Calculated properties

Task: estimate the SCAN result for W5Ta (P4/mmm, no. 123) (+2% biaxial strain in the (001) plane).
Answer: average volume per atom 16.2 Å3/atom

Q: What does HSE06 give for RbCsAg2Te2 (P-3m1)?
A: The average volume per atom is 36.7 Å3/atom.

Task: estimate the HISS result for C48H26N20 (P-1) (remark: doubtful: the gap is so narrow that the bands may be crossed or inverted).
Answer: calculated direct band gap 0.172 eV

Q: What does r²SCAN give for CsKIn2F6 (R3, no. 146) (+2.4% biaxial strain in the (10-10) plane, other dimensions held) (remark: doubtful)?
A: The harmonic mean of the directional hole effective masses is 1.834 m_e.

Task: estimate the r²SCAN result for Ru4Au5 (I4/mmm).
Answer: theoretical density 16.23 g/cc, average nearest-neighbor distance 2.645 Å, a-axis length 8.566 Å, c lattice constant 3.875 Å and ⟨dNN⟩ (Au site, 12-fold coordination) 2.859 Å

Task: estimate the PBEsol result for Co5Cu4 (I4/mmm, no. 139).
Answer: average volume per atom 10.8 Å3/atom

Q: What does PET-OMat-S (machine-learned potential) give for Sc2MnGeO6 (R3, no. 146)?
A: The Hill shear modulus is 68.23 GPa, the Young's modulus E in the Hill approximation is 179.1 GPa, the elastic stiffness constant C11 is 283.5 GPa, the elastic stiffness constant C12 is 141.6 GPa, the elastic stiffness constant C13 is 98.04 GPa and the elastic stiffness constant C33 is 214.8 GPa.

Task: estimate the WC result for nickel(II) metaborate (C2/c, no. 15) (spins 90° spiral).
Answer: net magnetization 0.00 μB/atom

Task: estimate the PBEsol result for Mo6InSi (P4/mmm, no. 123).
Answer: calculated bandgap 0.00 eV

Task: estimate the PBEsol result for Ti4Ru2NiAl9 (P4mm, no. 99).
Answer: elastic stiffness constant C33 186.1 GPa, elastic stiffness constant C44 101.6 GPa, Poisson's ratio (Voigt–Reuss–Hill average) 0.288, polycrystalline longitudinal elastic wave velocity vl 6.840 km s⁻¹, vt (polycrystal) 3.734 km s⁻¹ and Debye temperature (elastic) 507.2 K

Task: estimate the r²SCAN result for NaCl-type zinc monosulfide.
Answer: Hill shear modulus 54.23 GPa, Young's modulus E in the Hill approximation 137.4 GPa, elastic stiffness constant C11 155.5 GPa, elastic stiffness constant C12 69.91 GPa, elastic stiffness constant C44 63.53 GPa and Poisson's ratio (Voigt–Reuss–Hill average) 0.267
As measured, ZnS (cubic, F-43m) has a shear modulus of 33 GPa (polycrystal, 293 K, isotropic average from single-crystal data). As measured, ZnS (phase not stated) has a Young's modulus of 74 GPa (standard grade). As measured, ZnS (sphalerite, F-43m) has a Poisson's ratio of 0.29 (CVD material).

Q: What does TASK give for RbK2Cu3Sb2 (R-3m, no. 166)?
A: The calculated bandgap is 1.84 eV.

Task: estimate the PBEsol result for Ag2BiScSe4 (Amm2).
Answer: average volume per atom 26.6 Å3/atom

Task: estimate the r²SCAN result for Au3Cd (I4/mmm, no. 139) (+1% uniaxial strain along [110]).
Answer: calculated bandgap 0.00 eV

Q: What does r²SCAN+SOC give for B20 PtAl (P213) (+0.5% uniaxial strain along [110])?
A: The electronic density of states near the Fermi level (within about 0.2 eV) is 0.191 states/eV per atom, the E(ε) − E(0) is 0.243 meV/atom and the σ (uniaxial, tension positive) is 1.062 GPa.

Q: What does PET-OMat-S (machine-learned potential) give for W6Cu7 (R-3m, no. 166)?
A: The frequency of the lowest Γ-point optical mode (negative values denote imaginary frequencies) is 73.68 cm⁻¹.